First-principles data

| crystal | space group | case | method | result |
|---|---|---|---|---|
| praseodymium ruthenium phosphide PrRu₄P₁₂ | No. 204 | - | r2SCAN+rVV10 | elastic constant C33 325 GPa; elastic constant C44 113 GPa; elastic constant C66 113 GPa |
| B₃KO₉Zn₄ | No. 13 | r²SCAN-relaxed geometry | CAM-B3LYP | calculated band gap 7.95 eV |